formula  space group  theory  remark  lowest zone-centre optic mode frequency (negative when imaginary) [cm-1]
HgZnSe2  P3m1  DFT (PBE)  -  30.42
Ga2AlPAs2  Imm2  DFT (PBE)  -  73.23
CoPdNi  P3m1  EAM (force field)  -  87.45
CdHgSSe  P3m1  Stillinger-Weber (force field)  -  67.85
LiAsSe2  C2/m  PET-MAD-S 1.6 (machine-learned potential)  -  54.61
GdFe2Ge2  I4/mmm  MACE-MPA-0 (machine-learned potential)  doubtful: it relaxed to a cell whose proportions differ from the given one's by over 8%  67.49
LuYOsAg  F-43m  PET-MAD-S 1.6 (machine-learned potential)  -  92.96
In5GaTe2Se4  Cm  PET-OMat-S+D3(BJ) (machine-learned potential)  -  33.00
BaSeS  Cc  DFT (PBE)  -  51.72
SnPtS3Se  Pm  PBE+D3(BJ)  -  97.71
Y2ScInN4  R-3m  SevenNet-l3i5 (machine-learned potential)  -  93.35
NbMoN2  P-6m2  PET-MAD-S 1.6 (machine-learned potential)  -  105.6